Calculated properties

HSE06 on r²SCAN geometries run on amorphous InGaZnO4 of low density (5.24 g/cm³), O atom (bonded to 1 In, 1 Ga and 1 Zn; 3.26 Å from the defect) at interstitial H (charge +1; as a hydroxyl; nearest metals Zn at 2.6 Å, Zn at 2.6 Å, In at 2.8 Å, In at 2.9 Å and Ga at 3.2 Å) (remark: such values missed their lab check; a learned potential made the glass) finished: C_Q(¹⁷O) = -5.62 MHz